{"compound": "bare (001) surface of C54-TiSi2", "system": "surface Ti atom (bonded to 7 Si, and to Cl of the adsorbate; 0.1 Å above the adsorbate-free surface's top heavy atom) beside reacted AlCl3 (inserted into a surface bond), coverage 0.64 per nm²", "method": "RPBE ΔSCF on r2SCAN+rVV10 geometries", "remark": "its lab check passed, but had no case like this; the thin slab distorts; the surface is metastable, as it has a lower form; its calibration, in a metal, may not carry over; other products may be lower", "core-level Ti 2p3/2 binding energy (from the Fermi level, calibrated to one measured line) [eV]": 454.01}
{"compound": "bare (100) face of TiN", "system": "surface Ti atom (bonded to 5 N, and to O of the adsorbate; 0.1 Å below the adsorbate-free surface's top heavy atom; one of 4 alike) beside intact adsorbed Hf(OMe)4, coverage 0.86 per nm²", "method": "r2SCAN ΔSCF on r2SCAN+rVV10 geometries", "remark": "its lab check passed, but had no case like this; its calibration, in a metal, may not carry over", "core-level Ti 2p3/2 binding energy (from the Fermi level, calibrated to one measured line) [eV]": 454.81}
{"compound": "monoclinic HfO2(010) between TiN(001) electrodes", "system": "Ti atom (bonded to 5 N at 2.05 to 2.13 Å and 1 O at 2.12 Å; bonded to the added O; 2.2 Å into the electrode from the electrode's outer plane) at O on N's site (in the electrode's outer plane) in a stack", "method": "PBEsol ΔSCF on r2SCAN geometries", "remark": "atoms' shifts narrowly missed their lab check; one small model of the interface; the stack has a lower, rebuilt form", "core-level Ti 2p3/2 binding energy (from the Fermi level, calibrated to one measured line) [eV]": 455.43, "core-level Ti 2p binding-energy shift (relative to the mean line inside the electrode without the defect) [eV]": -0.09, "initial-state part of the Ti 2p shift (relative to the mean line inside the electrode without the defect) [eV]": -0.05, "final-state (screening) part of the Ti 2p shift (relative to the mean line inside the electrode without the defect) [eV]": -0.04}
{"compound": "F-terminated rutile TiO2(110) (terminal F: 5.2 nm⁻², bridging F: 5.2 nm⁻²)", "system": "surface Ti atom (bonded to 4 O and 2 F; 1.9 Å below the surface's top heavy atom; one of 6 alike)", "method": "PBEsol ΔSCF on r2SCAN+rVV10 geometries", "remark": "its lab check passed, but had no case like this; one of several forms of this termination; the surface is metastable, as it has a lower form; its calibration, in a metal, may not carry over; less sure, as electrons probably drifted into a level that the hole pulls down; functionals disagree widely; less sure for a transition metal in a compound", "core-level Ti 2p3/2 binding energy (from the vacuum level, calibrated to one measured line) [eV]": 465.12}